Calculated properties

According to r2SCAN on HSE06 geometries, Fe on Hf's site in monoclinic HfO2 in P21/c (charge 0, spin 2, about C1 symmetry, nucleus: O with 3 Hf at 2.09 to 2.19 Å and 1 Fe at 2.26 Å, 2.26 Å from the atom with the most spin) (remark: the ground state is unsure) has an eQV_zz/h at the ¹⁷O nucleus of -1.36 MHz and a local spin population from Voronoi analysis of 0.067 electrons.
According to HSE06, a Va<sub>Si</sub>-Va<sub>Si</sub> pair in zinc-blende SiGe (atomically ordered alloy, net magnetization 1 μB/cell (q = +1), 0 μB/cell (q = 0)) (remark: the same atoms are lower as another defect; it has rearranged away from the named sites; the spin is unsure; may be a broken-symmetry spin state) has a (0/+1) CTL above the VBM of 0.07 eV and a (0/+1) CTL below the CBM of 1.02 eV.
According to PBEsol + Boltzmann transport with a constant relaxation time, IrTe2 in C2/m (r2SCAN structure, axes b < c < a) (remark: the same calculation in r2SCAN missed its lab check on Hall coefficients for a constant mean free path; so anisotropic that a polycrystal's value can lie far from the mean) has an orientationally averaged weak-field ordinary Hall coefficient at 295 K of -3.05 ×10⁻¹⁰ m³/C.
At the transition-state theory on rev-vdW-DF2//r2SCAN+rVV10 level, the etch step (*C)3SiF + HF(g) → (*C)2SiF2 + *CH (HF breaking the Si-C back bond) on SiC (4H polytype, (0001) surface, each top Si singly F-terminated) (in-plane cell area of 0.98 nm²) (remark: r2SCAN+rVV10 missed its lab check on barriers; on the hexagonally stacked one of this polytype's two terraces) shows a log10 of the reaction rate per free site in s⁻¹ from the gas phase at 1 Torr and 25 °C of -39.8, a log10 of the reaction rate per free site in s⁻¹ from the gas phase at 1 Torr and 250 °C of -21.8 and a log10 of the reaction rate per free site in s⁻¹ from the gas phase at 1 Torr and 600 °C of -12.1.
According to rev-vdW-DF2, the reaction Ni(tmeda)* → Ni* + tmeda* on Ni/Si-terminated NiSi(111) (tmeda: tetramethylethylenediamine) has a d<sub>TS</sub>(Ni-N), breaking bond of 3.76 angstrom, a ν‡ (magnitude of the imaginary frequency, fixed slab) of 208 cm-1, a q<sub>Bader</sub>(ads) at the TS of -0.32 e and a zero-point energy contribution to the forward activation barrier of -0.11 eV.
According to HSE06-D3(BJ)//r2SCAN+rVV10, the reaction LaBr* + F* + SiBr4(g) → LaBr2* + SiFBr3(g) at a top La atom (originally bonded to 9 F) on LaF<sub>3</sub>(0001) (cell area 1.33 nm²) (remark: not checked against measurements) has a reaction energy for uptake of the ligand of -0.82 eV.
At the rev-vdW-DF2 level, α-molybdenum dichloride (remark: not checked against measurements) shows a Δ<sub>f</sub>H at T = 298 K, harmonic, referenced to Mo(s) + Cl<sub>2</sub>(g) at p(Cl<sub>2</sub>) = 1 bar of -1.063 eV/atom.
According to r2SCAN ΔSCF on r2SCAN+rVV10 geometries, an O atom (bonded to Mo, and to Si of the surface) of intact adsorbed MoO2Cl2 on dimerized Si(100) (2×1) with a monolayer of F, one on each dimer atom (adsorbed at a surface density of 0.85 × 10¹⁴ per cm²) (remark: not checked against measurements; a bond of the surface opens; less sure, as electrons probably drifted into a level that the hole pulls down) has an O 1s BE shift (reference: O attached to Mo in MoO<sub>2</sub>Cl<sub>2</sub> vapor) of -1.55 eV and a final-state relaxation contribution to the O 1s chemical shift from oxygen bonded to molybdenum in the free MoO<sub>2</sub>Cl<sub>2</sub> molecule of -1.84 eV.